Simulation summary

Within r2SCAN meta-GGA, Pt$_9$Zn$_2$Sb (P4/mmm) is found to have a B$_0$ of 227 GPa.

PrSeF (P4/nmm) was studied in r2SCAN meta-GGA (remark: 4f levels left out), where its calculated minimum vertical gap between the valence and conduction bands equals 1.39 eV.

Lu$_6$Ni$_2$Ga (Immm) was studied in r2SCAN meta-GGA, where its Drude plasma energy ħΩ_p equals 1.83 eV, its rms electron group velocity at E$_F$ equals 2.02 ×10⁵ m/s, its ρ·λ equals 33.1 ×10⁻¹⁶ Ω m², its plasma frequency along the direction where it is lowest equals 1.46 eV, its Drude plasma energy (maximum over directions) equals 2.19 eV and its resistivity × MFP along the best axis equals 24.7 ×10⁻¹⁶ Ω m².

Cs$_5$Nb$_2$S$_4$Br$_9$ (Immm) was studied in r²SCAN+rVV10 shifted to the HSE06 gap, where its refractive index n (λ → ∞) equals 1.99, its optical dielectric constant equals 3.95, its RI at 589 nm equals 2.07, its long-wavelength birefringence equals 0.088, its birefringence at 589 nm equals 0.127 and its Abbe number V$_d$ equals 15.